At the r2SCAN meta-GGA level, PbFCl-type EuOCl in P4/nmm shows an occupation n_3p per Cl atom of 5.4 and a centre of gravity of the occupied Cl 3p states with respect to the Fermi energy of -2.50 eV. According to r2SCAN+rVV10 shifted to the HSE06 gap, K3BeCl5 in I4/mcm has a long-wavelength limit of the optical refractive index n∞ of 1.62, an optical dielectric constant of 2.63, a refractive index at 589 nm of 1.64, an optical anisotropy Δn in the long-wavelength limit of 0.002, a birefringence Δn at 589 nm of 0.002 and an Abbe's number of 54. According to r2SCAN with spin–orbit coupling, orthorhombic RbP4N7 in Pnma, orthorhombic has a hole-band spin splitting of 0.00 meV, a spin-splitting parameter α of the valence band of 0.00 eV Å, a conduction-electron spin splitting of 0.00 meV and a CB spin-splitting coefficient α of 0.00 eV Å. According to r2SCAN meta-GGA, tetragonal CuInV4S8 in I-4m2, tetragonal has a formation enthalpy of -1.08 eV per atom. According to r2SCAN meta-GGA, tetragonal Co6AlGe in P4/mmm, tetragonal has an average net Bader charge per Co atom of -0.32 e, an average net Bader charge per Al atom of 1.93 e and an average net Bader charge per Ge atom of -0.01 e. According to r2SCAN with spin–orbit coupling, monoclinic Cs3RbAg2Sb2 in Pm, monoclinic has a SOC-corrected r2SCAN band gap of 1.35 eV. At the r2SCAN+rVV10 level, monoclinic Ag3AuCl8 in C2/m, monoclinic shows a N(EF) including spin-orbit coupling of 0.38 per eV per atom. According to r2SCAN meta-GGA, tetragonal Fe4Ir in I4/m, tetragonal has an ε2 at 0.5 eV excluding the intraband (Drude) term of 59, an ε2 at 0.75 eV excluding the intraband (Drude) term of 50, an ε2 at 1 eV excluding the intraband (Drude) term of 39, an ε2 at 1.25 eV excluding the intraband (Drude) term of 35, an ε2 at 1.5 eV excluding the intraband (Drude) term of 30 and an ε2 at 2 eV excluding the intraband (Drude) term of 21. According to r2SCAN meta-GGA, tetragonal Nb4FeCo in I422, tetragonal has an occupation n_4d per Nb atom of 4.3, a centre of gravity of the occupied Nb 4d states with respect to the Fermi energy of -2.07 eV, an occupation n_3d per Fe atom of 6.7, a centre of gravity of the occupied Fe 3d states with respect to the Fermi energy of -2.56 eV, an occupation n_3d per Co atom of 7.8 and a centre of gravity of the occupied Co 3d states with respect to the Fermi energy of -2.40 eV. At the r2SCAN meta-GGA level, hexagonal Nb6CoAl2 in P-62m, hexagonal shows a formation enthalpy of -0.18 eV per atom. According to r2SCAN meta-GGA, orthorhombic Mg5TiAu6 in Immm, orthorhombic has a magnetic polarization J of 0.026 T and an electron spin polarisation at εF of 7 %. At the r2SCAN meta-GGA level, tetragonal LaMnFeC2 in I-4m2, tetragonal shows an occupation n_5d per La atom of 2.0, an occupation n_4f per La atom of 0.2, a centre of gravity of the occupied La 4f states with respect to the Fermi energy of -2.09 eV, an occupation n_3d per Mn atom of 5.7, a centre of gravity of the occupied Mn 3d states with respect to the Fermi energy of -3.11 eV and an occupation n_3d per Fe atom of 6.7. At the r2SCAN meta-GGA level, monoclinic SrGeOsO6 in C2, monoclinic shows an average volume per atom of 13.4 Å³/atom. At the r2SCAN meta-GGA level, Ba2TiO3(TeO3) in R3 shows a formation enthalpy of -2.65 eV per atom. According to r2SCAN meta-GGA, orthorhombic BiHfZrO6 in Cmm2, orthorhombic has a formation enthalpy of -2.79 eV per atom. According to r2SCAN meta-GGA, tetragonal Y2Pd4InGe3 in P-4m2, tetragonal has an optical reflectivity R at 450 nm of 42 %, an optical reflectivity R at 550 nm of 47 %, an optical reflectivity R at 633 nm of 61 % and an optical reflectivity R at 650 nm of 62 %.